| crystal | symmetry | case | theory | calculated band gap [eV] |
|---|---|---|---|---|
| LiLa2RuO6 | C2/m | -3.6% biaxial strain in the (001) plane, other dimensions held | PBEsol+DMFT | 0.83 |
| Ge3Se4 | C2/m | -0.8% biaxial strain in the (010) plane | DFT (LDA) | 0.00 |
| ordered Hf0.5Zr0.5O2 | P-4m2 | -1.2% biaxial strain in the (001) plane | HSE06@PBE | 6.36 |
| C16H22Br6F2As2Sn | P-1 | - | DD-RSH-CAM | 3.78 |
| Pb2Se3 | R-3c | +1% biaxial strain in the (0001) plane | hybrid DFT (HSE06) | 0.00 |
| ZnWO4 (zinc tungsten oxide) | P2/c | -2% biaxial strain in the (010) plane | GAM | 3.02 |
| Rb2Ag2SnSe4 | C222 | - | PBE0 | 2.44 |
| GaAl3SbAs3 | P3m1 | -1.2% biaxial strain in the (0001) plane | HLE17 | 0.39 |
| tetragonal scheelite lutetium orthoniobate | - | +2.4% biaxial strain in the (001) plane, other dimensions held | hybrid DFT (HSE06) | 5.41 |
| KMnCl3 (potassium manganese trichloride) | Pm-3m | - | hybrid DFT (HSE06) | 5.41 |
| MgSb2 | Cmce | - | DFT (r2SCAN) | 0.00 |
| Ba2MgCdAs4 | I-4m2 | on the lattice of Ba2MgZnAs4 | mBEEF | 0.00 |
| HfZrIr2Co2In2 | P-4m2 | - | LDA (VWN) | 0.00 |
| ScInAl2N4 | Cmmm | at 1.5 GPa | hybrid DFT (HSE06) | 3.13 |
| BaCaMnO4 | I4mm | on the lattice of BaSrMnO4 | PBEsol+U | 0.59 |
| HgCuBrI | P3m1 | - | DFT (PBEsol) | 0.00 |